DFT results

Formula; Space group; System; Functional; Remark; Result
AgZrHf2N; P4/mmm, #123; neutral vacancy on the Ag sublattice (VAg), simulation box of 30 atoms; PBEsol; -; electronic density of states near the Fermi level (within about 0.4 eV) 0.742 states/eV per atom
Sn2Ga3NiY3; P31m, #157; neutral Ga-on-Sn antisite (GaSn), simulation box of 27 atoms; PBEsol; -; electronic density of states near the Fermi level (within about 0.4 eV) 0.463 states/eV per atom
Pd2Au5AgHg; Cm; -; PBEsol; -; "electronic density of states near the Fermi level (within about 0.4 eV) 0.345 states/eV per atom; energy of mixing ΔE_mix (reference states: Pd2Au5Ag2 and Pd2Au5Hg2, both in space group C2/m) 1.858 meV atom⁻¹"
Ni2CoSb; P4/mmm, #123; Pb incorporated on the Sb sublattice (PbSb), site fraction 1/8; r2SCAN; -; electronic density of states near the Fermi level (within about 0.4 eV) 0.868 states/eV per atom
ZrV4W; F-43m; neutral V-on-Zr antisite, 24-atom cell; HSE03; -; electronic density of states near the Fermi level (within about 0.4 eV) 0.959 states/eV per atom
In3Zn4Sr2Ge; C222, #21; -; EV93; -; electronic density of states near the Fermi level (within about 0.4 eV) 0.380 states/eV per atom
Sn2Ti2Sc2O; I4/mmm, #139; -; HSE06; -; electronic density of states near the Fermi level (within about 0.4 eV) 0.680 states/eV per atom
Co6Fe5Si; Immm, #71; neutral vacancy on the Co sublattice (VCo) (14-fold site), simulation box of 24 atoms; HSE06; -; "electronic density of states near the Fermi level (within about 0.4 eV) 0.137 states/eV per atom; spin polarisation of the electronic states near the Fermi level 66.97 %; total magnetization of the cell 49 μ_B; largest atomic spin magnetic moment 3.323 μ_B"
Ga3Co2RuSc3; P31m, #157; -; HSE06; doubtful: the run may have ended in a false, metastable or unconverged electronic or spin state; "electronic density of states near the Fermi level (within about 0.4 eV) 0.611 states/eV per atom; spin polarisation of the electronic states near the Fermi level -25.77 %; largest atomic spin magnetic moment 1.644 μ_B"
AlV2N; P63/mmc, #194; neutral vacancy on the vanadium sublattice (v_V), simulation box of 32 atoms; MS-B86bl; -; electronic density of states near the Fermi level (within about 0.4 eV) 0.610 states/eV per atom
AlB2-type TiB2; P6/mmm; Re substituting for Ti, 1 in 8; LDA; -; electronic density of states near the Fermi level (within about 0.4 eV) 0.253 states/eV per atom
Ti2Ni; Fd-3m; Pt substituting for Ni, 1 in 8; HSE06; -; electronic density of states near the Fermi level (within about 0.4 eV) 0.465 states/eV per atom
SnY4PTe2; P2/m, #10; Se incorporated on the Te sublattice (SeTe) (site 1 of 2), site fraction 1/8; r2SCAN; -; electronic density of states near the Fermi level (within about 0.4 eV) 0.288 states/eV per atom
LaB4C4; P-6m2, #187; -; HSE12; -; electronic density of states near the Fermi level (within about 0.4 eV) 0.249 states/eV per atom
Ga4Pt4La3; C2/m, #12; Zn incorporated on the Pt sublattice (ZnPt) (6-fold site), site fraction 1/12; r2SCAN; -; electronic density of states near the Fermi level (within about 0.4 eV) 0.472 states/eV per atom
PtLaSiGe; Amm2, #38; -; r²SCAN+SOC; -; "electronic density of states near the Fermi level (within about 0.4 eV) 0.340 states/eV per atom; energy of mixing ΔE_mix (reference states: LaPtGe2 and LaPtSi2, both in space group Cmcm) 9.363 meV atom⁻¹"
xifengite (Fe5Si3); -; Cu incorporated on the Si sublattice (CuSi), site fraction 1/12; r2SCAN; -; "electronic density of states near the Fermi level (within about 0.4 eV) 0.595 states/eV per atom; spin polarisation of the electronic states near the Fermi level -54.53 %; total magnetization of the cell 40.8 μ_B; largest atomic spin magnetic moment 2.873 μ_B"
MoSi5C6; P3m1, #156; Ga incorporated on the Si sublattice (GaSi) (site 4 of 5), site fraction 1/20; HSE06; -; electronic density of states near the Fermi level (within about 0.4 eV) 0.124 states/eV per atom
In6Au4Ba; P-6m2, #187; neutral vacancy on the Au sublattice (VAu) (8-fold site), simulation box of 33 atoms; SOGGA; -; electronic density of states near the Fermi level (within about 0.4 eV) 0.384 states/eV per atom
Mg2AuIn; P4/mmm; -; HISS; -; electronic density of states near the Fermi level (within about 0.4 eV) 0.295 states/eV per atom
RuNiCu8Al2; P3m1; Au substituting for Ni, 1 in 4; r2SCAN; -; electronic density of states near the Fermi level (within about 0.4 eV) 0.501 states/eV per atom
PtLaMg2; Cmcm, #63; -; r²SCAN+SOC; -; electronic density of states near the Fermi level (within about 0.4 eV) 0.537 states/eV per atom
Ti8C4O3; C2/m, #12; -; r2SCAN; -; electronic density of states near the Fermi level (within about 0.4 eV) 0.411 states/eV per atom
MgCu4Bi; F-43m; Sn substituting for Bi, 25% Sn; HSE06; -; electronic density of states near the Fermi level (within about 0.4 eV) 0.261 states/eV per atom
Ca2Cu2AsSb; P-6m2; neutral Cu vacancy (next to 3 As), 24-atom cell; HSEsol; -; electronic density of states near the Fermi level (within about 0.4 eV) 0.119 states/eV per atom
Y3InO; Pm-3m; Sn substituting for In, 1 in 8; WC; -; electronic density of states near the Fermi level (within about 0.4 eV) 0.667 states/eV per atom
ReUB3; P63/mmc, #194; Hf incorporated on the U sublattice (HfU), site fraction 1/6; SCAN+rVV10; -; electronic density of states near the Fermi level (within about 0.4 eV) 0.489 states/eV per atom
Sn5Ge9; Cm, #8; neutral vacancy on the Sn sublattice (VSn) (site 2 of 5), simulation box of 42 atoms; HSE06; -; electronic density of states near the Fermi level (within about 0.4 eV) 0.176 states/eV per atom
Ag3Au12Pd; P4/mmm, #123; -; r2SCAN; -; electronic density of states near the Fermi level (within about 0.4 eV) 0.294 states/eV per atom
blue gold (In2Au); -; -; PBEsol; -; electronic density of states near the Fermi level (within about 0.4 eV) 0.318 states/eV per atom
Rh2IrTa3; P4/mmm, #123; neutral vacancy on the Ta sublattice (VTa) (next to 4 Ir, 4 Rh and 4 Ta), simulation box of 24 atoms; HSE12s; -; electronic density of states near the Fermi level (within about 0.4 eV) 0.621 states/eV per atom
Ag2MgBa3; P4/mmm, #123; neutral Ag-on-Mg antisite (AgMg), simulation box of 24 atoms; WC; -; electronic density of states near the Fermi level (within about 0.4 eV) 0.862 states/eV per atom